DD-PBE0 on HSE06 geometries run on 4H-silicon carbide (space group P6_3mc), antisite silicon on the carbon sublattice complexed with a titanium substitutional on silicon, 4H polytype, charge -1, spin 1/2, on the quasi-cubic site of C and the quasi-cubic site of Si, about Cs symmetry, nucleus: C with 4 Si at 1.87 to 1.89 Å, 3.99 Å from the atom with the most spin, mean of 2 alike finished: isotropic ¹³C hyperfine coupling a = 25.0 MHz, axial ¹³C hyperfine coupling b (A∥ = a + 2b) = 1.05 MHz, net spin on the atom (in its Voronoi cell) = 0.013 electrons
r2SCAN ΔSCF on r2SCAN+rVV10 geometries run on bare, distorted (100) surface of cubic TaN, N atom (bonded to 2 C and Ta, and to Ta of the surface; N-C 1.47 Å, N-Ta 2.27 Å, N-surface Ta 2.33 Å) of intact adsorbed Ta(NMe2)5, adsorbed at a surface density of 0.65 × 10¹⁴ per cm² (remark: its lab check passed, but had no case like this; the thin slab distorts; the surface is metastable, as it has a lower form; partly dissociated, with a bond stretched by over 18%; the slab is probably too thin, so it may be 0.4 eV off) finished: core-level N 1s binding energy (from the Fermi level, calibrated to one measured line) = 399.30 eV, core-level N 1s binding-energy shift (relative to the substrate's own line) = 0.87 eV, initial-state part of the N 1s shift (relative to the substrate's own line) = -0.19 eV, final-state (screening) part of the N 1s shift (relative to the substrate's own line) = 1.06 eV
optB88-vdW//rev-vdW-DF2 run on IrH(CO)4 adsorbed on the Ir(111) surface precovered with 7.8 × 10^14 O atoms/cm², surface cell area 1.03 nm² (remark: the same calculation in rev-vdW-DF2 missed its lab check on clean surfaces; the layer rearranges into a higher form than its reference, and a lower one may exist; an adsorbed state may be short-lived) finished: adsorption energy (negative if bound) = -0.99 eV
DFT (r2SCAN) run on tin-doped diamond (Fd-3m, 0.781% of C sites substituted, 1.4×10²¹ cm⁻³), periodic dopants in charge state q = 0, undoped lattice parameters from r2SCAN, w/o SOC (remark: not checked against measurements) finished: band velocity relative to the undoped band's (corrected for the array's band folding, conduction band, at the level that one electron per dopant would reach) = 0.99, spectral weight kept by the unfolded band (conduction band, at the level that one electron per dopant would reach) = 84 %, share of the band on Sn (conduction band, at the level that one electron per dopant would reach) = 1.2 %, share of the band on the replaced atom before doping (conduction band, at the level that one electron per dopant would reach) = 0.8 %